With r²SCAN+rVV10, we obtain for N incorporated on the Se sublattice in wurtzite cadmium(II) selenide a unpaired electrons (charge 0) of 1 and a unpaired electrons (charge -1) of 0.0.
Calculations on Ge incorporated on the P sublattice in ordered InAs0.25P0.75 [P-43m] (an ordered alloy) with r²SCAN+rVV10 yield a unpaired electrons (charge 0) of 1, a unpaired electrons (charge -1) of 0.0 and a local moment on the Ge atom (charge 0, in its PAW sphere) of 0.18 μB.
Calculations on a C interstitial defect in orthorhombic germanium monoselenide with r²SCAN+rVV10 (remark: the spin is unsure; a lower state may be missing) yield a unpaired electrons (charge +2) of 0.0, a unpaired electrons (charge +1) of 1, a unpaired electrons (charge 0) of 0.0, a unpaired electrons (charge -1) of 1, a unpaired electrons (charge -2) of 0.0 and a local moment on the C atom (charge +1, in its PAW sphere) of 0.13 μB.
Calculations on Ir incorporated on the Ga sublattice in monoclinic gallia (on the 4i site with 6 O neighbours at a mean 2.00 Å) with r²SCAN (remark: the spin is unsure) yield a unpaired electrons (charge +2) of 2, a unpaired electrons (charge +1) of 1, a unpaired electrons (charge 0) of 0.0, a local moment on the Ir atom (charge +2, in its PAW sphere) of 1.13 μB and a local moment on the Ir atom (charge +1, in its PAW sphere) of 0.68 μB.
With r²SCAN+rVV10, we obtain for P incorporated on the B sublattice in hexagonal boron nitride a unpaired electrons (charge +2) of 0.0, a unpaired electrons (charge +1) of 1, a unpaired electrons (charge 0) of 0.0 and a local moment on the P atom (charge +1, in its PAW sphere) of 0.26 μB.
With r²SCAN, we obtain for a Fe interstitial defect in B-tantalum(V) oxide (remark: a lower state may be missing) a unpaired electrons (charge +5) of 3, a unpaired electrons (charge +3) of 5, a unpaired electrons (charge +2) of 4, a unpaired electrons (charge +1) of 3, a unpaired electrons (charge 0) of 2 and a local moment on the Fe atom (charge +5, in its PAW sphere) of 2.42 μB.
Calculations on Au incorporated on the Hf sublattice in ordered Hf0.5Zr0.5O2 [Cmmm] with r²SCAN (remark: the spin is unsure) yield a unpaired electrons (charge +1) of 0.0, a unpaired electrons (charge 0) of 1, a unpaired electrons (charge -1) of 0.0, a unpaired electrons (charge -2) of 1, a unpaired electrons (charge -3) of 0.0 and a local moment on the Au atom (charge 0, in its PAW sphere) of 0.39 μB.
With r²SCAN, we obtain for a F interstitial defect in rhombohedral barium titanium oxide (remark: the spin is unsure; a lower state may be missing; the guest may have taken a host atom's site) a unpaired electrons (charge +2) of 1 and a local moment on the F atom (charge +2, in its PAW sphere) of 0.00 μB.
With r²SCAN+rVV10, we obtain for a Si interstitial defect in As2Se3 (arsenic(III) selenide) [C2/m] (remark: the spin is unsure; a lower state may be missing) a unpaired electrons (charge +4) of 0.0, a unpaired electrons (charge +2) of 0.0, a unpaired electrons (charge +1) of 1, a unpaired electrons (charge 0) of 0.0 and a local moment on the Si atom (charge +1, in its PAW sphere) of 0.00 μB.
With r²SCAN, we obtain for In incorporated on the Cu sublattice in cuprite dicopper oxide a unpaired electrons (charge +2) of 0.0, a unpaired electrons (charge +1) of 1, a unpaired electrons (charge 0) of 0.0 and a local moment on the In atom (charge +1, in its PAW sphere) of 0.14 μB.
Calculations on Cl on O's site in tetragonal PbTiO3 [P4mm] (on the 1b site with 1 Ti neighbours at a mean 1.76 Å) with r²SCAN yield a unpaired electrons (charge +1) of 0.0 and a unpaired electrons (charge 0) of 1.
Calculations on a B interstitial defect in tellurium-I with r²SCAN+rVV10 (remark: the spin is unsure; a lower state may be missing) yield a unpaired electrons (charge +1) of 0.0, a unpaired electrons (charge 0) of 1, a unpaired electrons (charge -1) of 0.0 and a local moment on the B atom (charge 0, in its PAW sphere) of 0.01 μB.
With r²SCAN, we obtain for Na on B's site in zinc-blende BP [F-43m] a unpaired electrons (charge +2) of 0.0, a unpaired electrons (charge +1) of 1, a unpaired electrons (charge 0) of 0.0, a unpaired electrons (charge -1) of 1, a unpaired electrons (charge -2) of 0.0 and a local moment on the Na atom (charge +1, in its PAW sphere) of 0.01 μB.
Calculations on Pd incorporated on the Zn sublattice in wurtzite zinc(II) oxide with r²SCAN (remark: the spin is unsure) yield a unpaired electrons (charge +1) of 3, a unpaired electrons (charge 0) of 2, a unpaired electrons (charge -1) of 1, a local moment on the Pd atom (charge +1, in its PAW sphere) of 1.54 μB, a local moment on the Pd atom (charge 0, in its PAW sphere) of 1.24 μB and a local moment on the Pd atom (charge -1, in its PAW sphere) of 0.60 μB.
Calculations on a C interstitial defect in baddeleyite-type hafnium dioxide with r²SCAN (remark: the spin is unsure; a lower state may be missing) yield a unpaired electrons (charge +4) of 0.0, a unpaired electrons (charge +2) of 0.0, a unpaired electrons (charge +1) of 1, a unpaired electrons (charge 0) of 0.0 and a local moment on the C atom (charge +1, in its PAW sphere) of 0.37 μB.
Calculations on La incorporated on the In sublattice in ordered In0.125Al0.875N [Cm] (an ordered alloy) with r²SCAN yield a unpaired electrons (charge +1) of 1 and a unpaired electrons (charge 0) of 0.0.
Calculations on Ru incorporated on the Ga sublattice in CuAu-ordered Ga0.5Al0.5As [P-4m2] (an ordered alloy) with r²SCAN (remark: the spin is unsure) yield a unpaired electrons (charge +1) of 0.0, a unpaired electrons (charge 0) of 1, a unpaired electrons (charge -1) of 2, a unpaired electrons (charge -2) of 3, a local moment on the Ru atom (charge 0, in its PAW sphere) of 0.58 μB and a local moment on the Ru atom (charge -1, in its PAW sphere) of 1.17 μB.
With r²SCAN, we obtain for a C interstitial defect in B-niobia [C2/c] (remark: a lower state may be missing) a unpaired electrons (charge +4) of 0.0, a unpaired electrons (charge +3) of 1 and a unpaired electrons (charge 0) of 0.0.
Calculations on P incorporated on the Be sublattice in α-beryllia with r²SCAN yield a unpaired electrons (charge +3) of 0.0, a unpaired electrons (charge +1) of 0.0, a unpaired electrons (charge 0) of 1, a unpaired electrons (charge -1) of 0.0, a unpaired electrons (charge -2) of 1 and a unpaired electrons (charge -3) of 0.0.
Calculations on a Ti interstitial defect in cubic aluminium arsenide with r²SCAN (remark: the spin is unsure; a lower state may be missing) yield a unpaired electrons (charge +2) of 2, a unpaired electrons (charge +1) of 3, a local moment on the Ti atom (charge +2, in its PAW sphere) of 1.44 μB and a local moment on the Ti atom (charge +1, in its PAW sphere) of 1.85 μB.
Calculations on C on F's site in rutile MgF2 [P42/mnm] with r²SCAN (remark: the spin is unsure) yield a unpaired electrons (charge +3) of 0.0, a unpaired electrons (charge +2) of 1, a unpaired electrons (charge +1) of 2, a unpaired electrons (charge 0) of 3, a unpaired electrons (charge -1) of 2 and a unpaired electrons (charge -2) of 1.
With r²SCAN, we obtain for Si incorporated on the O sublattice in rhombohedral yttrium oxide fluoride [R-3m] a unpaired electrons (charge +6) of 0.0, a unpaired electrons (charge +2) of 0.0, a unpaired electrons (charge +1) of 1, a unpaired electrons (charge 0) of 0.0, a unpaired electrons (charge -1) of 1 and a unpaired electrons (charge -2) of 0.0.
Calculations on Hf on Si's site in Si2ON2 [Cmc21] with r²SCAN (remark: the spin is unsure) yield a unpaired electrons (charge +1) of 1, a unpaired electrons (charge 0) of 0.0 and a unpaired electrons (charge -2) of 0.0.
Calculations on a Cr interstitial defect in wurtzite cadmium(II) sulfide with r²SCAN+rVV10 (remark: a lower state may be missing) yield a unpaired electrons (charge +3) of 3, a unpaired electrons (charge +2) of 4, a unpaired electrons (charge +1) of 5, a local moment on the Cr atom (charge +3, in its PAW sphere) of 2.89 μB, a local moment on the Cr atom (charge +2, in its PAW sphere) of 3.44 μB and a local moment on the Cr atom (charge +1, in its PAW sphere) of 3.78 μB.